First-principles data

Compound; Case; Theory; Remark; Apparent activation energy relative to the gas-phase reactant [eV]
HCHO* → CH₂* + O* on Mo(110) already carrying 2.9 × 10¹⁴ (CH₃)₃CN/cm²; surface cell area 1.75 nm²; optB88-vdW//rev-vdW-DF2; "the same calculation in rev-vdW-DF2 missed its lab check on clean surfaces' barriers; any barrier to entering the layer is left out"; -1.68
loss of one H atom from adsorbed (CH₃)₃CNH₂ to the Ru(0001) surface, leaving CH₃C(CH₂)(CH₃)NH₂* and H*, at a chlorine precoverage of 5.9 atoms per nm²; surface cell area 1.02 nm²; optB88-vdW//rev-vdW-DF2; "the same calculation in rev-vdW-DF2 missed its lab check on clean surfaces' barriers; any barrier to entering the layer is left out"; -0.46
the reaction Rh(C2H4)2(Cp)* → Rh(C2H4)(Cp)* + C2H4* on Rh(211) precovered with 7.9 NH per nm²; 1.78 nm² cell; r2SCAN+rVV10//rev-vdW-DF2; "the same calculation in rev-vdW-DF2 missed its lab check on clean surfaces' barriers; the layer rearranges into a higher form than its reference, and a lower one may exist; any barrier to entering the layer is left out; the slab's lower magnetic state isn't used"; -0.46
the reaction Ir(CH2CHCH2)3* → Ir(CH2CHCH2)2(CH2CCH2)* + H* on Ir(111) precovered with 5.6 CO per nm²; 1.61 nm² cell; rev-vdW-DF2; "this method missed its lab check on clean surfaces' barriers; the barrier may be too low, as DFT didn't follow the whole path; any barrier to entering the layer is left out"; -0.62